Calculated properties

Within r²SCAN+rVV10, monoclinic ThLi2Rb2Te4 [C2/m] is found to have an average Rb Bader charge of 0.79 e, an average Li Bader charge of 0.87 e, an average Th Bader charge of 2.06 e and an average Te Bader charge of -1.35 e.

Within r²SCAN shifted to the HSE06 gap, Na3NdBi2S6 [C2/m] is found to have a refractive index at 589 nm normal to the ab plane of 2.69, a na(589 nm) of 2.96 and an index of refraction along b at a wavelength of 589 nm of 2.96.

tetragonal RhY4 [I4/m] was studied in r2SCAN, where its magnetic moment per atom equals 0.00 μ_B/atom.

Within r²SCAN+rVV10 shifted to the HSE06 gap, KBiMgI6 [P312] is found to have a RI at 589 nm (polarization ⊥ c) of 2.37 and a refractive index at 589 nm for light polarized along c of 2.28.

Within r²SCAN + SOC, hexagonal Cs2W3O12Te [P63] is found to have a spin splitting ΔEVB of 21 meV, an α (VB spin splitting) of 0.09 eV Å, a SOC-induced conduction-band spin splitting of 7 meV and a coefficient α of the linear-in-k spin splitting in the conduction band of 0.18 eV Å.

Ta3Nb3Rh2 [Pmm2] was studied in r2SCAN, where its reflectance at 450 nm equals 66 %, its reflectance at 550 nm equals 66 %, its reflectance at 633 nm equals 65 % and its reflectance at 650 nm equals 66 %.

Within r²SCAN shifted to the HSE06 gap + SOC, Tl2H2Te [R-3m] is found to have a theoretical absorption onset relative to the band gap of 0.99 eV, an optical absorption edge at 10 μm⁻¹ (direct transitions only) of 1.58 eV, a direct absorption coefficient at 589 nm of 32 per μm and an ideal solar cell efficiency for a 0.5 μm thick absorber with direct absorption only of 0.8 %.

Within r²SCAN+U, trigonal Np2NiRb3O9 [P-3m1] is found to have a theoretical band gap with SOC of 0.00 eV.

cubic Zn7Fe [Fm-3m] was studied in r2SCAN, where its Fe 3d PDOS per atom integrated over occupied states equals 7.0, its Fe 3d-band center vs. EF (occupied states) equals -2.83 eV, its Zn 3d PDOS per atom integrated over occupied states equals 10 and its Zn 3d-band center vs. EF (occupied states) equals -8.05 eV.

orthorhombic SnPd5Sc6 [Cmmm] was studied in r2SCAN, where its Sc 3d PDOS per atom integrated over occupied states equals 1.8, its Sc 3d-band center vs. EF (occupied states) equals -2.30 eV, its Pd 4d PDOS per atom integrated over occupied states equals 9.3, its Pd 4d-band center vs. EF (occupied states) equals -3.56 eV, its Sn 5s PDOS per atom integrated over occupied states equals 1.4 and its Sn 5s-band center vs. EF (occupied states) equals -8.01 eV.

Within r2SCAN, monoclinic ZnCa2 [C2/m] is found to have a ΔHf of -0.16 eV per atom.

monoclinic C17H40N8O10 [C2] was studied in r²SCAN+rVV10, where its hull distance equals 82 meV atom⁻¹, its E_coh equals 4.37 eV per atom and its crystal density equals 1.42 g cm⁻³.

hexagonal Ir5B4 [P63/mmc] was studied in r2SCAN, where its interband contribution to ε2 at 3 eV equals 18 and its interband contribution to ε2 at 5 eV equals 14.

Hf4ZnC2S [P-6m2] was studied in r2SCAN, where its mean Hf Bader volume equals 13.2 Å^3, its mean Zn Bader volume equals 23.8 Å^3, its mean C Bader volume equals 14.1 Å^3 and its mean S Bader volume equals 20.0 Å^3.

Within r²SCAN+rVV10, TaNb2S6 [C2/m] is found to have a Ta 5d PDOS at EF (states/eV/Ta atom) of 0.55, a Nb 4d PDOS at EF (states/eV/Nb atom) of 0.97 and a S 3p PDOS at EF (states/eV/S atom) of 0.17.

monoclinic TaCa2Li3Se6 [C2/m] was studied in r2SCAN, where its Ta 5d PDOS per atom integrated over occupied states equals 3.4, its Se 4p PDOS per atom integrated over occupied states equals 5.0 and its VBM-referenced center of mass of the occupied Se 4p partial DOS equals -2.01 eV.